First-principles data

tetragonal NbTaAu5AgS8 (P-4m2)
functional: DD-r2SCANH
computed band gap: 1.77 eV

orthorhombic AuRb4Cl3 (Cmmm)
functional: MACE-MPA-0 (machine-learned potential)
V/N: 38.6 Å³ per atom

monoclinic V4Se4BrCl3 (Cm)
functional: r2SCAN+D3(BJ)
remark: doubtful
harmonic average of the effective mass of holes over crystal directions: 1.323 mₑ

tetragonal Th4N4BrCl3 (I4mm)
functional: r2SCAN+SOC
ΔEf: -2.40 eV/atom

trigonal Ga2BaH2 (P-3m1)
functional: DFT-PBEsol
remark: doubtful
⟨dNN⟩: 1.880 Å

triclinic HgAgLiSiSe3Te (P1)
functional: PET-OMat-S (machine-learned potential)
ΔEf: -0.44 eV/atom

orthorhombic Ni2PtTi (Cmcm)
functional: DFT-r2SCAN
unit cell dimension a: 5.278 Å
unit cell dimension b: 9.039 Å
c-axis length: 4.248 Å
density: 11.81 g/cm3
⟨dNN⟩: 2.541 Å

cubic ZnMnIn2F6 (Fm-3m), biaxial ε∥ = +1%, (110) plane
functional: PBEsol+DMFT
computed band gap: 3.56 eV

wurtzite indium(III) antimonide, -0.75% strain applied along the [0001] axis
functional: DFT-r2SCAN
elastic strain energy: 0.489 meV/atom
σ_uniaxial (tensile > 0): -0.601 GPa

GeZr2S3Se3 (P3m1)
functional: r2SCAN+rVV10
lowest zone-center optical phonon frequency (negative if imaginary): 22.42 1/cm

Ga3AlP3N (Pmm2)
functional: MACE-MPA-0 (machine-learned potential)
ω_max(Γ) of the simulation cell: 477.5 1/cm

MnAu2 (I4/mmm), on the lattice of TiAu2
functional: DFT-PBEsol
total magnetic moment per atom: 1.33 Bohr magnetons per atom
experimental value: unstrained MnAu2 (I4/mmm): saturation moment per atom = 1.16 μB (in a saturating field, field-induced ferromagnetic state, above 20 kOe)

monoclinic Nb2MoN3 (Cm)
functional: DFT-PBEsol
density of states within about 0.2 eV of the Fermi energy: 0.343 states/eV per atom
VRH shear modulus G: 218.6 GPa
E_VRH: 543.2 GPa
ħω_p (directional average): 4.003 eV
ρ × λ (directional average): 13.87 10⁻¹⁶ Ω m²
isotropic Poisson ratio (VRH): 0.242

tetragonal Sr2SeF2 (I4/mmm)
functional: DFT-PBEsol
computed min. direct gap: 3.157 eV

rhombohedral MoY3O6 (R-3)
functional: PBEsol+SOC
remark: doubtful
maximum local spin moment: 2.335 μB
max. abs. orbital moment on a single atom: 0.076 μB

tetragonal AgAsF4 (P4/mmm)
functional: DFT-PBEsol
remark: doubtful
harmonic average of the effective mass of holes over crystal directions: 6.087 mₑ